Simulation summary

When neutral Al on the In site in orthorhombic ordered In0.5Al0.5S in No. 62 (32-atom simulation cell) is calculated with hybrid DFT (HSE06), the calculated widest gap near the Fermi level is 1.245 eV and the calculated gap between filled and empty levels is 1.245 eV.
We ran MS1 on orthorhombic VRh2Pt in No. 40 and found that its calculated band gap is 0.00 eV.